| crystal | space group | case | functional | result |
|---|---|---|---|---|
| Ru$_{2}$Ni | No. 129 | - | optB86b-vdW | DOS within ~0.2 eV of E$_{F}$ 1.269 states/eV per atom |
| B2 CoAl | No. 221 | P = 1.5 GPa | PET-OMAD-S (machine-learned potential) | volume per atom 11 Å^3/atom |